{"compound": "Si", "system": "complex formed by a substitutional C impurity and a F interstitial, charge +1, C1 but nearly Cs symmetry, local vibrational mode: the 4th highest of 4", "method": "r2SCAN", "harmonic isotopic shift Δν relative to ¹²C on ¹³C labeling of the defect's C atom [cm^-1]": -16.2}
{"compound": "alpha-quartz SiO2", "space_group": "No. 154", "system": "Tc substitutional on Si, charge +2, spin 1/2, about C2 symmetry, nucleus: O with 1 Si at 1.74 Å and 1 Tc at 1.74 Å, 1.74 Å from the atom with the most spin, mean of 2 alike", "method": "HSE06", "local p-channel spin population (PAW-sphere projection) [electrons]": 0.076}
{"compound": "Ni1 Si1", "space_group": "No. 59", "system": "upper face (010), I parallel to the (010) plane and ⊥ [100], single grain, diffuse surfaces (p = 0), lattice parameters with a less than b", "method": "r2SCAN + a Boltzmann size-effect model", "remark": "not checked against measurements; its bulk resistivity comes from a calculation that missed its lab check", "ρ_film (5 nm, 295 K) [μΩ·cm]": 13.6, "ρ_film (10 nm, 295 K) [μΩ·cm]": 10.5, "ρ_film (20 nm, 295 K) [μΩ·cm]": 8.78}
{"compound": "amorphous HfO2 with 6.7 F/nm²", "system": "ligand transfer F* + SiHCl(CH3)2 → Cl* + SiHF(CH3)2, which hands Cl to a top Hf atom (originally bonded to 5 F and 1 O), simulation cell with a 1.19 nm² cross-section parallel to the surface", "method": "transition-state theory on r2SCAN+rVV10", "remark": "this method missed its lab check on barriers; a higher saddle may lie on the way; one patch of a glass that a learned potential made; the barrier may be largely the molecule's release from another site; the surface is metastable, as it has a lower form", "log10 of the rate in s⁻¹ at which a free site reacts over the barrier with the gas at 1 Torr, 150 °C": -0.8, "log10 of the rate in s⁻¹ at which a free site reacts over the barrier with the gas at 1 Torr, 250 °C": -0.6, "log10 of the rate in s⁻¹ at which a free site reacts over the barrier with the gas at 1 Torr, 350 °C": -0.4, "log10 of the rate constant (s⁻¹) from the adsorbed state at 150 °C": -0.2, "log10 of the rate constant (s⁻¹) from the adsorbed state at 250 °C": 2.1, "log10 of the rate constant (s⁻¹) from the adsorbed state at 350 °C": 3.7}
{"compound": "HF adsorbed on the Ru(0001) surface precovered with 5.9 × 10^14 N atoms/cm²", "system": "1.02 nm² of surface per periodic cell", "method": "rev-vdW-DF2", "internal F-H bond length of the adsorbate [Å]": 0.96}
{"compound": "Si2 W1", "space_group": "No. 139", "system": "Ta substitutional on Si", "method": "RPBE on r2SCAN geometries", "remark": "not checked against measurements; may not be converged with the cell's size", "E_sol(Ta), μ_Ta = E_bulk(Ta), μ_Si = E_bulk(Si) [eV]": 2.46}
{"compound": "pristine am-InGaZnO4 surface", "system": "O atom (bonded to H and C; donating an H bond to O) of intact adsorbed acetic acid, θ = 0.86 nm⁻²", "method": "HSE06 ΔSCF on r2SCAN+rVV10 geometries", "remark": "its lab check passed, but had no case like this; one small patch, and a learned potential made the glass; at best metastable, as a reacted form is lower", "binding energy E_b of the oxygen 1s level with respect to the vacuum level of the surface without adsorbates (calibrated to one measured line) [eV]": 538.68, "O 1s binding energy shift relative to the substrate peak [eV]": 2.64}
{"compound": "amorphous indium gallium zinc oxide with an atomic ratio of In:Ga:Zn = 3:1:2", "system": "In atom (bonded to 5 O; to 6 O without the defect; 3.90 Å from the defect) at an O vacancy holding one H (charge +1; as H on metal; the missing O was bonded to 1 In, 1 Ga and 2 Zn; nearest metals Ga at 1.7 Å, In at 2.2 Å, Zn at 2.9 Å, Zn at 3.0 Å and Zn at 3.0 Å)", "method": "r2SCAN", "remark": "such values missed their lab check, which had only other elements; a learned potential made the glass; includes a lasting rearrangement of the glass", "QCC C_Q for In-115 [MHz]": -402, "electric field gradient asymmetry parameter": 0.63}
{"compound": "amorphous In-Ga-O with In:Ga = 3:1", "system": "In atom (bonded to 5 O at 2.06 to 2.27 Å), quenched sample no. 2, free of defects", "method": "HSE06 on r2SCAN geometries", "remark": "such values missed their lab check, which had only other elements; a learned potential made the glass", "QCC C_Q for In-115 [MHz]": -287}
{"compound": "gaseous Mg(NMe2)", "system": "name: (dimethylamido)magnesium", "method": "binary-encounter-Bethe (BEB) theory on Hartree-Fock orbitals with an ωB97M-V threshold", "remark": "not checked against measurements", "rate coefficient for ionization by electron impact (Maxwell–Boltzmann distribution, k_BT_e = 2 eV) [m³/s]": 1.3e-15, "rate coefficient for ionization by electron impact (Maxwell–Boltzmann distribution, k_BT_e = 3 eV) [m³/s]": 6.3e-15, "rate coefficient for ionization by electron impact (Maxwell–Boltzmann distribution, k_BT_e = 5 eV) [m³/s]": 2.7e-14, "rate coefficient for ionization by electron impact (Maxwell–Boltzmann distribution, k_BT_e = 10 eV) [m³/s]": 1e-13}
{"compound": "(0001) surface of β-Si3N4 with NH2 and NH coverages of 6.0 and 6.0 nm⁻²", "system": "N atom (in AlCl2H5HfN3; bonded to 2 H, Al and Hf) of the adsorbed product of the step Hf-N-H* + AlCl3 → Hf-N-AlCl2* + HCl (earlier: HfCl4 binds at N-H and loses Cl as HCl, then NH3 replaces the grafted group's Cl with NH2, releasing HCl (three times)), θ = 0.67 nm⁻²", "method": "HSE06 ΔSCF on r2SCAN+rVV10 geometries", "remark": "not checked against measurements; the product may have lower forms", "N 1s core-level shift with respect to N bound to 3 H atoms in gaseous NH3 [eV]": -3.39}
{"compound": "fourth transition state in the aqueous cleavage of the In-O bond of [In(OH)3-OSi(OH)3]⁻ (a cluster model of a silicate of In) by HF2⁻", "system": "3 further explicit waters, etchant at 1 mol/L, a path on which the metal first binds the new group; at this point: In-O breaks", "method": "ωB97M-V/SMD//B3LYP-D4", "remark": "continuum solvation is poor at so high a charge", "Wiberg index of the scissile In–O bond to the leaving group": 0.07, "q_IAO(central In) [e]": 1.56, "IAO-derived partial atomic charge on the O being displaced [e]": -0.90}
{"compound": "F⁻ + RhF4⁺ ion-pair channel of gas-phase RhF5 under electron impact", "method": "CCSD(T)//ωB97X-D3(BJ)", "remark": "not checked against measurements; a ground state's spin is unsure", "thermochemical onset at 0 K [eV]": 10.42}
{"compound": "polar Pca2_1 Hf0.5Zr0.5O2(001) slab between the (110) faces of two tungsten electrodes shorted together", "system": "8-cation-plane ordered alloy film, ε_biaxial = +2%, W (bcc) strained to match, abrupt contacts, single-domain state, P vs. cubic fluorite", "method": "r2SCAN+rVV10", "remark": "not checked against measurements", "E_⊥ in the film (normal to the film plane, negative if opposing P) [MV/cm]": 2.0}
{"compound": "non-crystalline sp² BN", "system": "one Ar atom", "method": "rev-vdW-DF2 on r2SCAN+rVV10 geometries", "remark": "not checked against measurements; the glass is a bond-switching model; in some cells counted from a lower form of the glass", "ΔE_sol (free gas → lowest-energy site, negative if exothermic, median over 5 cells) [eV]": -0.24}
{"compound": "surface-bound CH3CH2CH3 on silicon-terminated Mo3Si(110)", "method": "detailed balance with unit sticking on r2SCAN+rVV10//rev-vdW-DF2", "remark": "the same calculation in rev-vdW-DF2 missed its lab check on binding energies", "log10(k_des/s⁻¹) at 200 °C": 11.4, "log10(k_des/s⁻¹) at 300 °C": 12.0, "log10(k_des/s⁻¹) at 400 °C": 12.4}
{"compound": "gaseous Fe(CO)3(NCMe)⁻", "system": "doublet, anion of: (acetonitrile)tricarbonyliron", "method": "r2SCAN-D4//ωB97X-D3(BJ)", "quartet-state electronic energy with respect to the doublet state [eV]": 0.78}
{"compound": "the aqueous cleavage of the Si-O bond of Si(OH)-O at a corner of the cube Si8O12, whose other corners bear H (a cluster model of SiO2) by OH⁻", "system": "3 further explicit waters, etchant at 1 mol/L, associative path", "method": "ωB97M-V/C-PCM//B3LYP-D4", "remark": "this method missed its lab check", "relative Gibbs energy of the pre-reactive complex (25 °C, separated reactants as zero) [kJ/mol]": -19.6, "Gibbs energy of activation for TS1 measured from the separated reactants (Si-O formation and H transfer, 25 °C) [kJ/mol]": 44.7, "G(adduct intermediate) − G(separated reactants) at 25 °C [kJ/mol]": 2.7, "Gibbs free energy of TS2 (Si–O bond cleavage) relative to the separated reactants at 25 °C [kJ/mol]": 23.5, "Gibbs energy ΔG of the post-reactive complex relative to the reactants at infinite separation (25 °C) [kJ/mol]": -28.2}
{"compound": "Pt in place of one Rh atom 4.0 Å below the Rh(110) surface", "method": "rev-vdW-DF2", "remark": "this method missed its lab check on pure metals", "formation energy of substitutional Pt on the Rh site (referenced to the elemental solids) [eV]": -0.03, "solute segregation energy (zero at the corresponding site 5.2 Å deep, negative where this site is more stable) [eV]": 0.00}
{"compound": "amorphous SiOCN (hydrogen content 11 at.%, cell composition Si40O40N18C10H14)", "system": "reaction Si-O + H2O → Si-OH + H-O of one molecule with one Si-O bond, one site selected for low final-state energy, d(Si–O) = 1.67 Å, ∠Si–O–Si = 172°, attacked Si with 3 O and 1 C neighbors, leaving O with 2 Si", "method": "PBE0-D3(BJ) on r2SCAN+rVV10 geometries", "remark": "barely checked against measurements; the glass is a bond-switching model; probably about 0.2 eV too low, to judge by coupled cluster on molecules", "energy of the transition state with respect to the separated reactants (free molecule and glass) [eV]": 1.07, "E_act with respect to the molecule's most favorable state next to the bond [eV]": 1.65}
{"compound": "CoAl", "space_group": "Pm-3m", "system": "C migration by the interstitial mechanism", "method": "r2SCAN + harmonic transition-state theory", "remark": "not checked against measurements; run without spin, though r2SCAN would give the crystal moments", "log₁₀ D (D in m²/s) at 100 °C": -15.6, "log₁₀ D (D in m²/s) at 400 °C": -11.6, "log₁₀ D (D in m²/s) at 800 °C": -9.6, "diffusion activation energy Q (from the slope of the Arrhenius plot at 400 °C) [eV]": 0.68, "log10 D_0 (D_0 in m²/s, T = 400 °C)": -6.4}
{"compound": "gaseous SiOI", "system": "name: iodooxosilicon", "method": "binary-encounter-Bethe (BEB) theory on Hartree-Fock orbitals with an ωB97M-V threshold", "remark": "not checked against measurements", "peak total electron-impact ionisation cross-section [Å²]": 8.93, "electron energy at the ionization cross section maximum [eV]": 66}
{"compound": "homogeneous gas-phase reaction of MoO2Cl2 with SiH3N(CH3)2 producing MoO2(N(CH3)2)Cl with release of SiH3Cl", "method": "transition-state theory with Eckart tunneling on CCSD(T)//ωB97X-D3(BJ)", "remark": "not checked against measurements; its basis overbinds saddles with such heavy atoms, so the barrier is probably too low", "log₁₀ of the rate coefficient in cm³ molecule⁻¹ s⁻¹ at 100 °C in the high-pressure limit": -18.5, "log₁₀ of the rate coefficient in cm³ molecule⁻¹ s⁻¹ at 200 °C in the high-pressure limit": -18.0, "log₁₀ of the rate coefficient in cm³ molecule⁻¹ s⁻¹ at 300 °C in the high-pressure limit": -17.6, "log₁₀ of the rate coefficient in cm³ molecule⁻¹ s⁻¹ at 400 °C in the high-pressure limit": -17.4}
{"compound": "(2×1)-O/Mo(110) with 1/2 ML of O at 3-fold sites", "system": "reaction Hf(NMe2)4 → C8H23HfN4* + H* (by C-H scission, on the surface's metal atoms; Hf(NMe2)4 = tetrakis(dimethylamido)hafnium), 10 Pa gas pressure, 1.12 nm² cell", "method": "transition-state theory on rev-vdW-DF2//r2SCAN+rVV10", "remark": "this method missed its lab check on sticking probabilities; a lower path may exist; crowded by its periodic images; other bonds change too; with estimated vibrations", "log10 of the reverse rate constant in s⁻¹ at 250 °C": 8.9, "log10 γ (γ = reaction probability per collision) at 250 °C": 0.0}
{"compound": "bare (110) face of tungsten", "system": "TiCl4 adsorbed, cell footprint 1.13 nm²", "method": "RPBE//r2SCAN+rVV10", "remark": "not checked against measurements", "molecular adsorption energy (negative if bound) [eV]": -1.59}
{"compound": "amorphous In-Zn-O with In:Zn = 2:1", "system": "O atom (bonded to 4 In; 3.04 Å from the defect) at interstitial H (charge -1; as a hydroxyl; nearest metals In at 2.3 Å, Zn at 2.3 Å, In at 2.4 Å, In at 2.5 Å and In at 2.9 Å)", "method": "LAK on r2SCAN geometries", "remark": "such values missed their lab check; a learned potential made the glass; it may ionize in a larger cell; metals trap two of the electrons, and in HSE06 such forms are almost never as stable as charge +1; includes a lasting rearrangement of the glass", "¹⁷O quadrupole coupling C_Q (eQV_zz/h) [MHz]": -1.79}
{"compound": "gaseous InFCl2", "system": "name: dichlorofluoroindium", "method": "ωB97X-D3(BJ)", "q_Hirshfeld(In) [e]": 0.77, "q_Hirshfeld(F) [e]": -0.34, "Hirshfeld charge per Cl atom [e]": -0.21}
{"compound": "Ge", "space_group": "No. 227", "system": "gold interstitial at an intrinsic-type stacking fault with (111) fault plane, q = +1, with respect to the lowest-energy site in the bulk", "method": "PBEsol on rescaled r2SCAN geometries (VASP)", "remark": "not checked against measurements; the reference site may not be converged", "site energy at 0.0 Å from the fault center with 6 Ge neighbors [eV]": -0.248}
{"compound": "gas-phase dissociative ionization e⁻ + ZnEt2(AsH3) → ZnEt(AsH3) + C2H5⁺ + 2 e⁻", "method": "r2SCAN-D4//ωB97X-D3(BJ)", "remark": "not checked against measurements", "thermochemical onset at 0 K [eV]": 10.85}
{"compound": "adsorbed W cluster of size n = 5 on Pt(111)", "system": "most stable three-dimensional or standing geometry", "method": "r2SCAN+rVV10", "remark": "the program warned about an electronic state", "r_min(W-W) within the cluster [Å]": 2.43, "shortest distance to a surface Pt atom [Å]": 2.51, "q_B(cluster) [e]": 2.52, "Σm_Hirshfeld over the cluster atoms (spin only) [μB]": 0.0, "binding energy of the cluster to the surface, relative to the free cluster in the same frozen geometry (positive if bound) [eV]": 16.24}
{"compound": "amorphous Al2O3 with 7.2 F atoms/nm²", "system": "surface Al atom (bonded to F and 4 O, and to O of the adsorbate; 1.7 Å below the adsorbate-free surface's top heavy atom) beside intact adsorbed H2O, θ = 0.90 nm⁻²", "method": "r2SCAN+rVV10", "remark": "one small patch, and a learned potential made the glass; the surface is metastable, as it has a lower form; a bond of the surface opens", "bonded Al–F distance [Å]": 1.82, "Al-O bond length (min) [Å]": 1.83, "longest Al–O bond length [Å]": 2.13, "aluminum–oxygen bond distance to the adsorbate [Å]": 1.95}
{"compound": "EtCp(ads) → cyclo[C(CHCH3)CHCHCHCH](ads) + H(ads) on Ir(111)", "method": "rev-vdW-DF2", "stretched C-H bond length in the TS geometry (bond breaking) [Å]": 1.39, "magnitude of the imaginary vibrational wavenumber at the saddle point, slab kept rigid [cm^-1]": 546, "net Bader charge on the adsorbate in the activated complex [e]": -0.02, "ZPE correction to E_a,fwd [eV]": -0.12}